DFT results

Formula	Symmetry	Case	Functional	Remark	Result
cubic boron nitride	-	interstitial H atom	HSE06	a charge may not be stable; not checked against measurements	zero-phonon transition energy for hole capture by the q = 0 defect 3.92 eV; lattice relaxation energy for hole capture by the 0 charge state 0.71 eV; avg. phonon energy (h⁺ capture at q = 0) 238 meV; classical hole capture barrier (q = 0) 3.64 eV; PL peak position for radiative hole capture by the 0 charge state 3.21 eV; emission bandwidth at 300 K for hole capture by a center of charge 0 0.97 eV
NiCp2 adsorbed on Ni(111)	-	-	rev-vdW-DF2	-	shortest C–Ni bond length between adsorbate and surface 2.03 Å; max. Ni-C bond length (adsorbate) 2.25 Å; largest C-C bond length inside the adsorbate 1.48 Å
interstitially incorporated Mo in amorphous Ru$_{50}$Zr$_{50}$	-	atom relaxed after insertion at the largest voids, unweighted mean over sites	PBEsol on r2SCAN geometries	not checked against measurements; a learned potential made the glass; some hops end in hardly any well; other atoms move most in some hops; some hops don't start from their lowest state	dissolution energy at the saddle point of the lowest-barrier hop, relative to bulk Mo 1.90 eV
the reaction Rh(EtCp)(chd)* + O* → Rh(cyclo[C(CHCH3)CHCHCHCH])(chd)* + OH* on Rh(111)	-	chd: 1,3-cyclohexadiene	harmonic transition-state theory on rev-vdW-DF2	this method missed its lab check on barriers	log10 k$_{fwd}$ (s⁻¹ per site, unit coverages) at 200 °C 3.2; log10 k$_{fwd}$ (s⁻¹ per site, unit coverages) at 300 °C 4.9; log10 k$_{fwd}$ (s⁻¹ per site, unit coverages) at 400 °C 6.2; log10 k$_{b}$ (s⁻¹ per site, unit coverages) at 300 °C -10.4
beta-trisilicon tetranitride	P6$_{3}$/m	P atom occupying a N lattice site, at the N site with 3 Si neighbors (average distance 1.74 Å), spin moment 0 μB in the 0 charge state and 1 μB in the -1 charge state	DD-r2SCAN	one charge is never the lowest (negative U); such values missed their lab check	emission bandwidth at 0 K for hole capture by a center of charge -1 0.81 eV
non-crystalline In–Ga–Zn oxide with [In]:[Ga]:[Zn] = 1:1:2	-	Zn atom (bonded to 4 O; to 5 O without the defect; 2.33 Å from the defect) at an O vacancy holding one H (charge -1; as H on metal; the missing O was bonded to 1 In, 1 Ga and 2 Zn; nearest metals Zn at 2.0 Å, Ga at 2.0 Å, In at 2.1 Å, Zn at 2.3 Å and Zn at 3.4 Å)	r2SCAN	not checked against measurements; a learned potential made the glass; it may ionize in a larger cell; metals trap two of the electrons, and in HSE06 such forms are almost never as stable as charge +1; without the cell's charged background, about 0.2 eV higher per unit of positive charge; with the core hole its sign may differ	Zn 1s binding energy shift without final-state effects, relative to the Zn average in the defect-free film -0.02 eV; Zn 1s binding energy shift in the initial-state approximation, relative to the same atom without the defect 0.15 eV
YRh$_{2}$Si$_{2}$	I4/mmm	relaxed using the r2SCAN functional	PBEsol + Boltzmann transport with a constant relaxation time	the same calculation in r2SCAN missed its lab check on Hall coefficients for a constant mean free path	ordinary Hall coefficient R$_{0}$ at 295 K in a weak field parallel to a (negative for electron-like carriers) 6.56 ×10⁻¹⁰ m³/C; low-field ordinary Hall coefficient R$_{H}$ at 295 K for B ∥ c 6.05 ×10⁻¹⁰ m³/C; direction-averaged initial slope dρ_H/dB of the ordinary Hall resistivity at 295 K (negative if electron-like) 6.39 ×10⁻¹⁰ m³/C
borophosphosilicate glass with a 3:2:14 molar ratio of boron to phosphorus to silicon (model composition Si$_{28}$B$_{6}$P$_{4}$O$_{75}$)	-	reaction P-O + H2O → P-OH + H-O of one molecule with one P-O bond, reaction at the bond whose TS lies lowest of those examined	rev-vdW-DF2 on r2SCAN+rVV10 geometries	barely checked against measurements; the glass is a bond-switching model; probably about 0.2 eV too low, to judge by coupled cluster on molecules; a higher saddle may lie on the way; the H passes by way of another atom; includes the molecule's move from another atom, where it may react more easily	reaction barrier measured from the molecule's most stable state beside the bond 1.15 eV